First-principles data

* clean Pt(111) surface, surface Pt atom (bonded to 9 Pt, and to N of the adsorbate; 0.2 Å above the adsorbate-free surface's top heavy atom; one of 2 alike) beside intact adsorbed Hf(NMe2)4, θ = 0.94 nm⁻²: r²SCAN on r²SCAN+rVV10 geometries Bader charge of Pt (ground state) 0.14 e, Bader charge of Pt (with the core hole, counting its charge) 0.16 e
* RuSi (space group Pm$\bar{3}$m), vacancy-mediated Pt diffusion, substituting for Ru, as a complex with a vacant Ru site: r2SCAN Bader charge of Pt (at the transition state) -1.32 e, magnetic moment of Pt (at the transition state) 0 μB, relaxation volume (at the transition state) 5.8 Å³, shortest Pt-Si distance (at the transition state) 2.53 Å, shortest Pt-Ru distance (at the transition state) 2.85 Å
* NiSi (space group Pnma), added Pt atom, in a Ni site, the original Ni pushed off it: r2SCAN Bader charge of Pt -1.33 e, magnetic moment of Pt 0 μB, relaxation volume 19.5 Å³, shortest Pt-Si distance 2.35 Å, shortest Pt-Ni distance 2.54 Å
* B$_2$Ti (space group P6/mmm), vacancy-mediated Pt diffusion, substituting for Ti, as a complex with a vacant Ti site: r2SCAN Bader charge of Pt (at the transition state) -0.46 e, magnetic moment of Pt (at the transition state) 0 μB, relaxation volume (at the transition state) 7.8 Å³, shortest Pt-B distance (at the transition state) 2.23 Å, shortest Pt-Ti distance (at the transition state) 2.64 Å
* AlOs (space group Pm$\bar{3}$m), vacancy-mediated Pt diffusion, substituting for Os, as a complex with a vacant Os site: r2SCAN Bader charge of Pt (in the lowest state) -2.21 e, magnetic moment of Pt (in the lowest state) 0 μB, relaxation volume (in the lowest state) -0.8 Å³, shortest Pt-Al distance (in the lowest state) 2.63 Å, shortest Pt-Os distance (in the lowest state) 2.98 Å
* platinum interstitial in amorphous Ti$_{47}$N$_{33}$O$_{20}$, relaxed from the largest voids, site-averaged: r2SCAN (remark: a learned potential made the glass) Bader charge of Pt (at the easiest hop's saddle) -0.96 e, Bader volume of Pt (at the easiest hop's saddle) 24.8 Å³, magnetic moment of Pt (at the easiest hop's saddle) 0 μB, distance from Pt to its nearest atom (at the easiest hop's saddle) 2.27 Å
* NbSi$_2$ (space group P6$_2$22), vacancy-mediated Pt diffusion, substituting for Si, as a complex with a vacant Si site: r2SCAN Bader charge of Pt (in the lowest state) -1.24 e, magnetic moment of Pt (in the lowest state) 0 μB, relaxation volume (in the lowest state) 1.4 Å³, shortest Pt-Si distance (in the lowest state) 2.53 Å, shortest Pt-Nb distance (in the lowest state) 2.61 Å